When the reaction Zr(CH3C(CH2)CH3)Cp2Cl* → ZrCp2Cl* + CH3C(CH2)CH3* on Al-terminated D023-ZrAl3(110) is calculated with RPBE//rev-vdW-DF2 (remark: this method puts whole depositions too far uphill), the reaction energy (each species adsorbed separately) is -0.65 eV.

When substitutional Zn on the Nb site (Zn_Nb) in NbAl₃ (I4/mmm, no. 139) is calculated with PBEsol on r2SCAN geometries (remark: not checked against measurements), the solution energy (against bulk Zn and bulk Nb) is 2.88 eV.

When C on O's site next to C on O's site in HfZrO4 (Pc) (polar orthorhombic phase, Hf and Zr in alternate (001) planes, charge +1, spin 1/2, on the O site with 2 Hf and 2 Zr at a mean 2.19 Å and the O site with 2 Hf and 2 Zr at a mean 2.19 Å, about C1 symmetry, nucleus: O with 2 Hf at 2.11 to 2.24 Å and 2 Zr at 2.12 to 2.37 Å, 3.5 Å from the atom with the most spin) is calculated with r2SCAN on HSE06 geometries (remark: this charge is never the stable one), the quadrupole coupling eQVzz/h of ¹⁷O is -1.23 MHz and the net spin on the atom (in its Voronoi cell) is 0.027 electrons.

When an unsupported (110) film with a thickness of 1.14 nm, made of Cu (Fm3̄m, no. 225) (slab of 9 atomic layers, ordered H adlayer (5.5 atoms/nm²) on the top surface, 300 K, transport along [001]) is calculated with PBEsol on rescaled r2SCAN geometries (remark: not checked against measurements), the ballistic conductance per width (Fermi level shifted by -0.2 eV) is 10.1 G₀/nm, the ballistic conductance per width (Fermi level shifted by -0.1 eV) is 11.2 G₀/nm, the ballistic conductance per width (Fermi level shifted by +0.1 eV) is 11.2 G₀/nm and the ballistic conductance per width (Fermi level shifted by +0.2 eV) is 11.6 G₀/nm.